compound; symmetry; case; theory; result
cubic boron phosphide; -; uniaxially strained by +2% along [110]; r2SCAN; "strain energy 5.493 meV/atom; uniaxial stress σ (positive in tension) 7.604 GPa"
K2LiAlH6; #225; (001) in-plane biaxial strain of +1.6%, no out-of-plane cell relaxation; WC; "strain energy 1.103 meV/atom; direction-averaged in-plane stress σ_ip (positive for tension) 1.127 GPa"
ε-Cu3Sn; #59; (010) in-plane biaxial strain of -3.6%, no out-of-plane cell relaxation; MACE-MPA-0 (machine-learned potential); "strain energy 32.59 meV/atom; direction-averaged in-plane stress σ_ip (positive for tension) -11.28 GPa"
CdP2 (cadmium diphosphide); #33; uniaxially strained by -1% along [010]; PBEsol+D3(BJ); "strain energy 0.433 meV/atom; uniaxial stress σ (positive in tension) -0.567 GPa"
BaZnO2 (barium zincate); #63; (010) in-plane biaxial strain of +3%, no out-of-plane cell relaxation; PET-OMAD-S (machine-learned potential); "strain energy 16.59 meV/atom; direction-averaged in-plane stress σ_ip (positive for tension) 5.476 GPa"
LaZnSi; #187; +2% isotropic strain within the (0001) plane; PET-OMAD-S (machine-learned potential); "strain energy 6.777 meV/atom; direction-averaged in-plane stress σ_ip (positive for tension) 2.401 GPa"
alpha-AgGaO2; R-3m; +2% uniaxial strain along [11-20], other dimensions held; r2SCAN; "strain energy 3.665 meV/atom; uniaxial stress σ (positive in tension) 4.775 GPa"
stannite Cu2ZnSiTe4; -; -2.4% isotropic strain within the (100) plane; r2SCAN; "strain energy 7.728 meV/atom; direction-averaged in-plane stress σ_ip (positive for tension) -1.987 GPa"